First-principles data

Formula; System; Theory; Remark; Quadrupole coupling C_Q of ¹⁷O [MHz]
low-density a-InGaZnO₄ model with ρ = 4.75 g·cm⁻³; "O atom (bonded to 2 In, 1 Ga and 1 Zn; 3.13 Å from the defect) at an O vacancy (charge +2; the missing O was bonded to 2 In and 1 Zn; nearest metals In at 2.2 Å, Zn at 2.3 Å, In at 2.4 Å, Ga at 3.2 Å and In at 3.5 Å)"; HSE06 on r2SCAN geometries; "such values missed their lab check; a learned potential made the glass; includes a lasting rearrangement of the glass"; 3.40